Simulation summary

compound  symmetry  case  theory  energy of substitution [eV]
tetragonal TaRuRhGa  I$\bar{4}$m2  point defect Ge$_{Ga}$, on 1 of 8 sublattice sites  r²SCAN+SOC  0.61